First-principles data

KLaZr2O6 [I-42m], at 3 GPa by DFT (PBE) → atomic volume 13.9 Å^3/atom